Calculated properties

1. monoclinic barium strontium molybdenum nitride (Ba7Sr5Mo4N16) (P21), (011)-oriented surface: DFT (r2SCAN) surface energy 0.9 J/m2
2. orthorhombic niobium gallium carbide (Nb4GaC2) (Cmcm), (023)-oriented surface: DFT-PBEsol surface energy 2.6 J/m2
3. monoclinic hafnium titanium nitride (HfTi3N) (C2/m), (001)-oriented surface: DFT (r2SCAN) surface energy 2.1 J/m2
4. tetragonal tantalum sulfide (TaS4) (P4/mcc), (211)-oriented surface: DFT (r2SCAN) surface energy 0.2 J/m2
5. rhombohedral zinc titanium nitride (R-3m), neutral vacancy on the nitrogen sublattice: DFT (r2SCAN) change of the net moment by a vacancy 0.00 μB
6. Bi2Te3 (C2/m): r2SCAN+rVV10 calculated band gap 0.3 eV [measured: Bi2Te3 (R-3m): band gap 0.13 eV (298 K)]
7. rock-salt ZrN (Fm-3m), (100) surface: DFT (r2SCAN) work function 2.1 eV [measured: ZrN (Fm-3m): work function 3.9 eV]
8. In17Al18SiP36 (Pm): r2SCANh magnetic moment 0.0 μB/atom
9. orthorhombic BaCu3Ga2 intermetallic (Cmcm), (110)-oriented surface: DFT (r2SCAN) (remark: on the Cu side of (110), N next to Ba and Cu, H to Cu) energy of NH3's fragments side by side in r2SCAN -1.19 eV
10. monoclinic RaMoAs2O8 (C2/m): r2SCAN+U largest atomic moment 1.10 μB, magnetisation 0.00 T, lead of parallel spins over the best other order -9 meV per magnetic atom
11. orthorhombic CeRhGa intermetallic (Pnma): DFT (r2SCAN) volume 20 Å³/atom
12. trigonal lead cadmium bromide (Pb2CdBr6) (P-3): the RPA on parting layers (on PBEsol's orbitals, with r2SCAN+rVV10's spacing and relaxation) exfoliation energy by the RPA 10.7 meV/Å²